According to r²SCAN-D4//ωB97X-D3(BJ), gaseous BCl2(NEtMe) (name: dichloro(ethylmethylamino)borane) (remark: not checked against measurements) has an adiabatic ionisation potential (AIP) of 8.70 eV.

At the transition-state theory on PBE0-D3(BJ) level, the gas-phase reaction GeMe3(OtBu) → GeMe3(OH) + Me2C=CH2 (remark: not checked against measurements) shows a log10(k∞/s⁻¹) at 200 °C of -12.4, a log10(k∞/s⁻¹) at 300 °C of -7.8 and a log10(k∞/s⁻¹) at 400 °C of -4.6.